DFT results

| Crystal | Space group | Case | Method | Remark | Result |
|---|---|---|---|---|---|
| SrNi2Ge2(100) surface | I4/mmm | 6.2 Å film | DFT (PBE) | doubtful: it includes the strain energy of another functional's geometry | γ_surf 0.99 J/m^2 |
| TaNbW2CN3 | P4mm | - | DFT-LDA | - | density of states within about 0.4 eV of the Fermi energy 0.372 states/eV per atom; alloy formation enthalpy from the P4mm parent compounds TaNb3CN3 and TaW3CN3 -5.190 meV atom⁻¹ |